DFT results

We ran r2SCAN meta-GGA on Ca3Al2Ge2 (Immm) and found that its volume is 24.8 Å³ per atom.
When cubic FeSbV is calculated with r2SCAN meta-GGA, the volume is 16.7 Å³ per atom.
We ran r2SCAN meta-GGA on triclinic AgO$_{16}$Zr$_{7}$ (#1) and found that its density is 6.09 g/cm³, its energy above competing phases is 96 meV/atom and its cohesive energy is 6.87 eV/atom.
We ran r2SCAN meta-GGA on cubic CdGd$_{2}$Ru (#225) and found that its net magnetic moment is 3.59 μB per atom.
We ran HSE06 hybrid DFT on trigonal Al$_{2}$NiS$_{4}$ (#164) and found that its theoretical band gap is 2.34 eV.
We ran r2SCAN+U on triclinic Fe$_{2}$Mg$_{2}$O$_{24}$P$_{5}$Ti$_{2}$V (#1) and found that its bulk modulus is 131 GPa.
When cadmium ferrite (CdFe$_{2}$O$_{4}$) (start: r²SCAN) is calculated with DFT (r2SCAN), the band gap of the r2SCAN run from which G0W0 starts is 1.48 eV.
We ran r2SCAN meta-GGA on the (112) face of tetragonal BaSnZn$_{3}$ (#107) and found that its surface energy is 0.64 J/m².
When the (100) surface of Mg2Pt3In (Cmmm) is calculated with r2SCAN meta-GGA, the work function is 4.30 eV.
We ran B3LYP on orthorhombic Bi$_{8}$Lu$_{7}$O$_{32}$Sc (#23) and found that its formation energy is -2.05 eV per atom.
When monoclinic Hf$_{7}$O$_{32}$VZn$_{16}$ (#12) is calculated with r2SCANh, the density is 6.80 g/cm³ and the energy above competing phases is 74 meV/atom.
We ran r2SCAN+rVV10 on the (11-1) face of monoclinic O$_{4}$Y$_{2}$ (#12) and found that its semilocal electron affinity is 1.66 eV and its semilocal ionisation energy is 5.93 eV.